Q: What does BLYP give for the (010) surface of AlBN2 (space group Pc) (16.9 Å film)?
A: The electron affinity is 1.80 eV.

Task: estimate the HSEsol+SOC result for a (110)-oriented surface of CdF2 (space group No. 136) (18.1 Å thick film).
Answer: electron affinity 5.05 eV
Experiment gives CdF2 (fluorite, Fm-3m) an electron affinity of 4 eV (single crystal, photoemission yield).

Task: estimate the HSE06 result for a (010)-oriented surface of YHOSe (space group No. 11) (11.8 Å thick film).
Answer: electron affinity 2.04 eV

Task: estimate the LDA result for a (10-10)-oriented surface of LiSbF6 (space group No. 148) (4.5 Å thick film).
Answer: electron affinity 6.18 eV

Q: What does HISS give for a (10-11)-oriented surface of hexagonal Gd2O2S (space group No. 164) (8.9 Å thick film)?
A: The electron affinity is 1.34 eV.

Task: estimate the r²SCAN result for a (010)-oriented surface of Ge6TeSe5 (space group No. 8) (5.9 Å thick film).
Answer: electron affinity 4.20 eV

Task: estimate the r²SCAN result for the (100) surface of CsCuSe (space group Cmcm) (10.9 Å film).
Answer: electron affinity 1.03 eV

Q: What does WC give for the (100) surface of RbCaCl3 (space group P4/mbm) (3.7 Å film)?
A: The electron affinity is 1.46 eV.

Task: estimate the SOGGA result for a (010)-oriented film of AlScO3 (slab thickness of about 8 Å, indexed in the ordered cell, Sc atoms nearest the surface replaced with In).
Answer: electron affinity 4.02 eV

Q: What does r²SCAN give for the (010) surface of Pb2Cd2S3Te (space group Cm) (4.1 Å film)?
A: The electron affinity is 2.76 eV.

Task: estimate the HISS+SOC result for the (110) surface of Sr2AuSb (space group Fm-3m) (13.7 Å film).
Answer: electron affinity 2.82 eV

Task: estimate the r²SCAN+D3(BJ) result for a (010)-oriented surface of ordered Ge0.75Si0.25 (space group No. 25) (H-passivated thin film, t = 6.5 Å).
Answer: electron affinity 3.49 eV

Q: What does r²SCAN give for a (100)-oriented surface of TlNa2PS4 (space group No. 121) (3.5 Å thick film)?
A: The electron affinity is 3.54 eV.

Task: estimate the HSE06 result for a (100)-oriented surface of ordered In0.5Ga0.5Sb (space group No. 31) (11.1 Å thick film).
Answer: electron affinity 3.78 eV

Task: estimate the HSE06+D3 result for a sheet of CaO4Cl2 (space group Ccce) (1 layer).
Answer: electron affinity 0.86 eV

Q: What does AM05 give for a (11-20)-oriented surface of Ga4HgAs4S (space group No. 160) (4.0 Å thick film) (remark: doubtful: the cells may differ in a second way, such as a distortion that only some of them made, so their differences needn't come from the stated change)?
A: The electron affinity is 3.55 eV.